First-principles data

Calculations on lutetium incorporated on the calcium sublattice in rhombohedral CaPtF6 in R-3 (site fraction 1/4) with DFT-LDA yield a net spin moment of the cell of 0.994 μB and a largest spin moment on one atom of 0.210 μB.

Calculations on neutral selenium on the thallium site (8-fold site) in triclinic Tl2SiSe3 in P-1 (36 atoms/cell) with optB86b-vdW (remark: doubtful) yield a net spin moment of the cell of 0.999 μB and a largest spin moment on one atom of 0.256 μB.

Calculations on Pt substituting for Ir in RhIrB2O6 in R-3 (1 in 4) with HSE06 hybrid DFT yield a net spin moment of the cell of 1 μB and a largest spin moment on one atom of 0.586 μB.

With WC, we obtain for neutral nickel on the silver site in rhombohedral AgNi2IO6 in R3 (40 atoms/cell) (remark: doubtful) a net spin moment of the cell of 9 μB and a largest spin moment on one atom of 1.511 μB.

Calculations on Ag substituting for Hg in HgGa2Se3Te in P1 (1 in 5) with WC (remark: doubtful: the moment doesn't fit the electron count, so bands are partly filled on this k-mesh) yield a net spin moment of the cell of 0.565 μB and a largest spin moment on one atom of 0.167 μB.

With r2SCAN meta-GGA, we obtain for nickel incorporated on the silver sublattice in monoclinic Ag2HgGeSe2Te2 in C2 (site fraction 1/8) (remark: doubtful: the moment doesn't fit the electron count, so bands are partly filled on this k-mesh) a net spin moment of the cell of 1.289 μB and a largest spin moment on one atom of 0.989 μB.

Calculations on lead incorporated on the gallium sublattice in rhombohedral GaAl2B2As5 in R3m (site fraction 1/4) with r2SCAN meta-GGA (remark: doubtful: the moment doesn't fit the electron count, so bands are partly filled on this k-mesh) yield a net spin moment of the cell of 0.556 μB and a largest spin moment on one atom of 0.108 μB.

Calculations on titanium incorporated on the tin sublattice in tetragonal La4SnSe3 in I4/mmm (site fraction 1/4) with HSE06 hybrid DFT yield a net spin moment of the cell of 2.616 μB and a largest spin moment on one atom of 1.953 μB.

Calculations on the neutral calcium vacancy (4-fold site) in orthorhombic Ca3NbN3 in Cmcm (28 atoms/cell) with HSE06 hybrid DFT (remark: doubtful) yield a net spin moment of the cell of 0.000 μB.

Calculations on the neutral selenium vacancy (site 2 of 2) in monoclinic Ag2NiCr2Se6 in C2/m (33 atoms/cell) with HSE06 hybrid DFT yield a net spin moment of the cell of 0.741 μB and a largest spin moment on one atom of 3.225 μB.

Calculations on neutral chromium on the thallium site in rhombohedral TlCrF6 in R-3 (32 atoms/cell) with DFT (PBEsol) yield a net spin moment of the cell of 15 μB and a largest spin moment on one atom of 2.731 μB.

Calculations on iridium incorporated on the copper sublattice in ilmenite-type CuVO3 in R-3 (site fraction 1/8) with vdW-DF-cx yield a net spin moment of the cell of 2 μB and a largest spin moment on one atom of 0.500 μB.

With DD-r2SCANH, we obtain for phosphorus incorporated on the oxygen sublattice in cubic Ba2SrSeO6 in Fm-3m (site fraction 1/24) a net spin moment of the cell of 1 μB.

With revTPSS, we obtain for neutral cobalt on the antimony site in trigonal CoSb2O6 in P-31m (27 atoms/cell) (remark: not the ground state) a net spin moment of the cell of 11 μB and a largest spin moment on one atom of 2.766 μB.

With PBEsol+SOC, we obtain for rhodium incorporated on the niobium sublattice in monoclinic KNbO3 in Pm (site fraction 1/6) a net spin moment of the cell of 1.977 μB, a largest spin moment on one atom of 0.901 μB and a largest orbital moment on one atom, in size of 0.090 μB.

Calculations on phosphorus incorporated on the selenium sublattice (site 3 of 4) in a sheet of VPtSe4 (12.5% P-doped) with PBEsol+SOC yield a net spin moment of the cell of 1.003 μB, a largest spin moment on one atom of 0.575 μB and a largest orbital moment on one atom, in size of 0.006 μB.